Relaxed structures from a DFT study of these cases:
- Rh in place of one Co atom in the top plane of the Co/Si-terminated CoSi2(110) surface
- Rh in place of one Co atom 1.9 Å below the Co/Si-terminated CoSi2(110) surface
- Rh in place of one Co atom 3.8 Å below the Co/Si-terminated CoSi2(110) surface

They can include metastable forms, forms that only their symmetry keeps from distorting, and reference structures, such as a clean host or a free molecule. Many lattices were held, and may come from another functional. Learned potentials proposed many of the starting structures, and made any amorphous part.

A slab (23 Co, 1 Rh and 48 Si atoms), relaxed in rev-vdW-DF2 with the first 24 atoms held:
72
Lattice="9.2596 0 0 -3.0865 8.73 0 0 0 23" pbc="T T F"
Si 0.772 1.091 5.5
Co 3.086 1.091 5.5
Si 5.401 1.091 5.5
Co 0 3.274 5.5
Si 2.315 3.274 5.5
Si 6.945 3.274 5.5
Si -0.772 5.456 5.5
Si 3.858 5.456 5.5
Co 6.173 5.456 5.5
Si 0.772 7.639 5.5
Co 3.086 7.639 5.5
Si 5.402 7.639 5.5
Co 0 0 7.39
Si 2.315 0 7.39
Si 6.945 0 7.39
Si -0.772 2.183 7.39
Si 3.858 2.183 7.39
Co 6.173 2.183 7.39
Si 0.772 4.365 7.39
Co 3.087 4.365 7.39
Si 5.401 4.365 7.39
Si -2.315 6.548 7.39
Co 0 6.548 7.39
Si 2.315 6.548 7.39
Si 0.766 1.083 9.296
Co 3.087 1.089 9.284
Si 5.403 1.094 9.287
Co -0.001 3.273 9.283
Si 2.315 3.273 9.287
Si 6.942 3.271 9.287
Si -0.769 5.458 9.287
Si 3.859 5.456 9.287
Co 6.175 5.457 9.283
Si 0.771 7.635 9.287
Co 3.087 7.64 9.283
Si 5.408 7.647 9.296
Co 0.001 0 11.203
Si 2.312 0 11.175
Si 6.949 0 11.174
Si -0.77 2.179 11.174
Si 3.861 2.186 11.167
Co 6.177 2.18 11.18
Si 0.776 4.369 11.166
Co 3.087 4.364 11.178
Si 5.399 4.36 11.167
Co -0.003 6.55 11.18
Si 2.312 6.542 11.166
Si -2.316 6.55 11.175
Co 3.092 1.094 13.026
Co 0.002 3.279 13.022
Co 6.172 5.45 13.024
Co 3.082 7.635 13.021
Si 0.774 1.095 13.114
Si 5.414 1.104 13.108
Si 2.322 3.283 13.105
Si 6.935 3.258 13.109
Si 3.852 5.446 13.106
Si -0.761 5.47 13.108
Si 0.762 7.623 13.108
Si 5.398 7.634 13.115
Si 3.86 2.174 14.941
Si 0.763 4.359 14.944
Si 5.412 4.368 14.945
Si 2.317 6.558 14.945
Si 2.435 0.033 14.968
Co 6.18 2.177 14.995
Si -0.776 2.312 14.97
Co 3.087 4.364 14.967
Si 6.951 6.42 14.97
Co -0.005 6.55 14.994
Si 3.733 8.689 14.97
Rh 9.258 0.001 15.121

A slab (23 Co, 1 Rh and 48 Si atoms), relaxed in rev-vdW-DF2 with the first 24 atoms held:
72
Lattice="9.2596 0 0 -3.0865 8.73 0 0 0 23" pbc="T T F"
Si 0.772 1.091 5.5
Co 3.086 1.091 5.5
Si 5.401 1.091 5.5
Co 0 3.274 5.5
Si 2.315 3.274 5.5
Si 6.945 3.274 5.5
Si -0.772 5.456 5.5
Si 3.858 5.456 5.5
Co 6.173 5.456 5.5
Si 0.772 7.639 5.5
Co 3.086 7.639 5.5
Si 5.402 7.639 5.5
Co 0 0 7.39
Si 2.315 0 7.39
Si 6.945 0 7.39
Si -0.772 2.183 7.39
Si 3.858 2.183 7.39
Co 6.173 2.183 7.39
Si 0.772 4.365 7.39
Co 3.087 4.365 7.39
Si 5.401 4.365 7.39
Si -2.315 6.548 7.39
Co 0 6.548 7.39
Si 2.315 6.548 7.39
Si 0.77 1.09 9.287
Co 3.086 1.091 9.288
Si 5.403 1.093 9.287
Co 0 3.274 9.277
Si 2.316 3.276 9.287
Si 6.946 3.266 9.29
Si -0.764 5.458 9.29
Si 3.851 5.454 9.29
Co 6.173 5.456 9.297
Si 0.77 7.637 9.287
Co 3.087 7.639 9.277
Si 5.401 7.647 9.29
Si 5.377 4.331 11.137
Si -2.291 6.581 11.137
Co 0.001 0.008 11.185
Si 2.315 0.001 11.183
Si 6.944 0 11.166
Si -0.772 2.183 11.166
Si 3.858 2.182 11.183
Co 6.172 2.175 11.185
Si 0.771 4.365 11.166
Co 3.079 4.362 11.185
Si 2.315 6.548 11.166
Co 0.007 6.551 11.185
Co 3.086 1.091 13.033
Co 0.012 3.265 13.02
Co 3.074 7.648 13.021
Si 0.774 1.091 13.122
Si 5.398 1.092 13.122
Si 6.975 3.157 13.133
Si 2.316 3.271 13.122
Si 3.738 5.447 13.133
Si -0.652 5.466 13.133
Rh 6.173 5.456 13.15
Si 0.77 7.641 13.122
Si 5.371 7.755 13.132
Co -0.009 0.06 15.012
Si 2.354 0.055 14.996
Si 3.819 2.127 14.996
Co 6.182 2.123 15.012
Si -0.748 2.254 14.985
Si 5.279 4.193 15.001
Si 0.712 4.319 14.985
Co 3.026 4.354 15.012
Co 0.06 6.558 15.012
Si 2.374 6.593 14.985
Si -2.193 6.719 15.001
Si 3.835 8.66 14.984

A slab (23 Co, 1 Rh and 48 Si atoms), relaxed in rev-vdW-DF2 with the first 24 atoms held:
72
Lattice="9.2596 0 0 -3.0865 8.73 0 0 0 23" pbc="T T F"
Si 0.772 1.091 5.5
Co 3.086 1.091 5.5
Si 5.401 1.091 5.5
Co 0 3.274 5.5
Si 2.315 3.274 5.5
Si 6.945 3.274 5.5
Si -0.772 5.456 5.5
Si 3.858 5.456 5.5
Co 6.173 5.456 5.5
Si 0.772 7.639 5.5
Co 3.086 7.639 5.5
Si 5.402 7.639 5.5
Co 0 0 7.39
Si 2.315 0 7.39
Si 6.945 0 7.39
Si -0.772 2.183 7.39
Si 3.858 2.183 7.39
Co 6.173 2.183 7.39
Si 0.772 4.365 7.39
Co 3.087 4.365 7.39
Si 5.401 4.365 7.39
Si -2.315 6.548 7.39
Co 0 6.548 7.39
Si 2.315 6.548 7.39
Si 0.805 1.137 9.222
Si 5.369 7.593 9.222
Co 3.098 1.097 9.287
Si 5.405 1.102 9.294
Co 0.002 3.286 9.287
Si 2.323 3.284 9.299
Si 6.936 3.267 9.293
Si 3.851 5.446 9.299
Co 6.172 5.443 9.287
Si -0.762 5.463 9.293
Si 0.769 7.628 9.293
Co 3.075 7.633 9.287
Rh 0.001 0 11.217
Si 6.839 0.008 11.19
Si 3.853 2.184 11.194
Co 6.153 2.197 11.204
Si 8.445 2.28 11.19
Si 0.775 4.36 11.194
Co 3.087 4.365 11.202
Si 5.399 4.37 11.195
Si -2.271 6.45 11.19
Co 0.021 6.533 11.204
Si 2.32 6.546 11.194
Si -0.665 8.722 11.19
Co 3.093 1.095 13.078
Si 5.41 1.106 13.138
Co 0.001 3.281 13.079
Si 2.326 3.29 13.132
Si 6.934 3.262 13.139
Si 3.847 5.441 13.132
Co 6.172 5.45 13.079
Si -0.76 5.47 13.139
Si 0.764 7.625 13.139
Co 3.08 7.636 13.078
Si 0.793 1.121 13.247
Si 5.381 7.61 13.247
Si 2.334 0.009 14.989
Si -0.771 2.201 14.988
Si 3.858 2.179 14.972
Co 6.176 2.181 15.015
Si 0.768 4.365 14.971
Co 3.087 4.366 15.006
Si 5.406 4.367 14.972
Si 6.945 6.529 14.988
Co -0.002 6.55 15.016
Si 2.317 6.553 14.973
Si 3.84 8.722 14.989
Co 0.001 0 15.064
